DFT results

Within PW91, tetrataenite (NiFe) (remark: doubtful: it includes the strain energy of another functional's geometry) is found to have a formation energy per atom of -0.07 eV per atom.
Within MACE-MPA-0 (machine-learned potential), Sr<sub>3</sub>CaZn<sub>2</sub>N<sub>4</sub> (space group Amm2) is found to have a polycrystalline shear wave velocity of 2.778 km/s and a θ<sub>D</sub>^el of 347.4 K.
Within DFT-LDA, In substituting for Sn in Ni3Cd2Sn2 (space group C2/m) (25% In) is found to have a near-Fermi-level density of states (DOS, window half-width ≈ 0.4 eV) of 0.629 states/eV per atom.
Within r2SCAN+D4, the Al(10-11) surface (space group R-3m) (5.8 Å film) (remark: doubtful: it includes the strain energy of another functional's geometry) is found to have a surface energy of 0.83 J/m². As measured, Al (fcc, Fm-3m) has a mean surface energy of 1.169 J/m² (polycrystal, ultrasonic measurement).
the alpha-quartz GeO<sub>2</sub>(0001) surface (7.7 Å film) was studied in HSE06@PBE, where its calculated E<sub>g</sub>^dir equals 4.368 eV. As measured, bulk GeO2 (hexagonal, quartz type, P3121) has a band gap of 6.6 eV.
V<sub>Zn</sub><sup>0</sup> in MgZnO<sub>2</sub> (space group P3m1) (36-atom cell, from the pure elements) was studied in MS2 (remark: doubtful: it includes the strain energy of another functional's geometry), where its formation energy equals 5.58 eV.
Al<sub>4</sub>P<sub>2</sub>AsSb (space group Pm) was studied in PET-OMat-S+D3(BJ) (machine-learned potential), where its VRH shear modulus G equals 35.66 GPa, its VRH-averaged elastic modulus E equals 91.89 GPa, its max. Γ phonon freq. (computed cell) equals 422.8 1/cm, its Poisson's ratio (Voigt–Reuss–Hill average) equals 0.288, its theoretical Vickers hardness (H<sub>v</sub>, empirical model) equals 5.384 GPa and its aggregate compressional wave velocity V<sub>P</sub> equals 6.010 km/s.
Within HSE06@PBE, the (100) surface of YTaO4 (space group P21) (15.3 Å film) is found to have an E<sub>vac</sub> − E<sub>VBM</sub> of 7.99 eV.
TlVC2 (space group R3m) was studied in SCAN, where its calculated widest gap in the density of states around E<sub>F</sub> equals 0.379 eV and its calculated occupied-unoccupied gap equals 0.379 eV.
Within DFT (PBE), a (001) film of ZrC (about 12 Å thick, with Ti for the outermost Zr) is found to have a near-Fermi-level density of states (DOS, window half-width ≈ 0.2 eV) of 0.189 states/eV per atom.
Within DFT (r2SCAN), an isolated sheet of β-TeO<sub>2</sub> (space group Pbca) (2 layers) is found to have an electron band mass of 0.71 m_e.
A neutral Se-on-Hg antisite in CdHgBe3Se5 (space group Imm2) (50-atom cell, from the pure elements) was studied in MACE-MPA-0 (machine-learned potential), where its formation energy equals 1.27 eV.
A film with its surfaces parallel to the (100) planes of Fe<sub>4</sub>Co (about 11 Å thick ({211} on the underlying cubic axes)) was studied in DFT (PBE), where its net magnetic moment μ equals 2.42 μB/atom.
The (110) surface of VMnN (space group I41md) (4.2 Å film) was studied in DFT (PBE) (remark: doubtful), where its work function Φ equals 3.90 eV.
The (100) surface of ZrO2 (space group P42/nmc) (7.2 Å film) was studied in DFT (PBEsol) (remark: doubtful: the cells may differ in a second way, such as a distortion that only some of them made, so their differences needn't come from the stated change), where its calculated E<sub>g</sub>^dir equals 3.487 eV. Experimentally, ZrO2 (tetragonal, P42/nmc) has a smallest direct gap of 5.87 eV (film, nanostructure, 5 nm layers in Al2O3 nanolaminate, Al2O3 absorption subtracted, optical transmission and reflection).
Within MACE-MPA-0+D3(BJ) (machine-learned potential), V<sub>O</sub><sup>0</sup> (3-fold site) in Sr<sub>3</sub>As<sub>2</sub>O<sub>8</sub> (space group R-3m) (52-atom cell, from the pure elements) is found to have a formation energy of 3.03 eV.
The (001) surface of SiGe (space group C2/c) (13.9 Å film, hydrogen-capped) was studied in DFT (PBEsol), where its surface energy γ relative to the bulk crystal and gas-phase H<sub>2</sub> equals 0.536 J/m².
the TiNbN<sub>2</sub>(11-20) surface (space group P-6m2) (5.9 Å film) was studied in DFT (PBE), where its work function Φ equals 3.84 eV.
WMo<sub>3</sub>N<sub>4</sub> (space group P-3m1) was studied in DFT-LDA, where its near-Fermi-level density of states (DOS, window half-width ≈ 0.4 eV) equals 0.383 states/eV per atom.
Within DFT (PBE), TaNb5N6 (space group P-6) (remark: doubtful: it includes the strain energy of another functional's geometry) is found to have a formation energy per atom of -1.17 eV per atom.
In<sub>2</sub>Ga<sub>2</sub>AlP<sub>5</sub> (space group Cm) was studied in DFT (PBEsol), where its cell length a equals 6.881 Å, its unit-cell parameter b equals 3.974 Å and its c-axis lattice parameter equals 16.41 Å.
In<sub>2</sub>Al<sub>2</sub>As<sub>3</sub>N (space group P3m1) was studied in PET-OMat-S (machine-learned potential), where its formation energy per atom equals -0.22 eV per atom.
Within DFT (PBE), C<sub>i</sub><sup>0</sup> in AlB2-type YB<sub>2</sub> (space group P6/mmm) (under -1% of biaxial strain in the (0001) plane, 36-atom cell, Y-rich) is found to have a formation energy of 0.97 eV.
Within DFT (PBE), rock salt ZrN is found to have a near-Fermi-level density of states (DOS, window half-width ≈ 0.4 eV) of 0.328 states/eV per atom.
Cl substituting for Se (next to 3 Mo) in WMoSe4 (space group P-6m2) (25% Cl) was studied in PBE+D3(BJ), where its cell length a equals 3.239 Å, its c-axis lattice parameter equals 12.94 Å, its average distance from the impurity site to the 3 nearest atoms equals 2.574 Å and its volumetric strain based on volume per atom equals -0.751 %.
Sc3InAlGaN6 (space group Cm) was studied in BLYP, where its electron band mass equals 0.48 m_e.
Ta<sub>3</sub>Nb<sub>3</sub>C<sub>2</sub>N (space group P3) was studied in optB88-vdW, where its near-Fermi-level density of states (DOS, window half-width ≈ 0.4 eV) equals 0.368 states/eV per atom.
V<sub>Si</sub><sup>0</sup> in MoGeSi (space group I4mm) (27-atom cell, from the pure elements) was studied in PET-OMat-S (machine-learned potential), where its formation energy equals 1.79 eV.
Within PET-OMat-S (machine-learned potential), V<sub>Co</sub><sup>0</sup> in CoAl (space group P4/mmm) (under -0.5% of biaxial strain in the (001) plane, 32-atom cell, Al-rich) is found to have a formation energy of 0.17 eV.
Sb substituting for Si (9-fold site) in α-Ta5Si3 (space group I4/mcm) (16.7% Sb) was studied in DFT-LDA, where its near-Fermi-level density of states (DOS, window half-width ≈ 0.4 eV) equals 0.443 states/eV per atom.
Within SevenNet-0 (machine-learned potential), the (111) surface of CrAu3 (space group Pm-3m) (7.0 Å film) is found to have a surface energy of 0.75 J/m².
Cl<sub>S</sub> (site 1 of 3) in Cd<sub>5</sub>BeS<sub>3</sub>Se<sub>3</sub> (space group P3m1) (1 in 12) was studied in MACE-MPA-0 (machine-learned potential), where its substitution energy E<sub>sub</sub> equals -0.20 eV.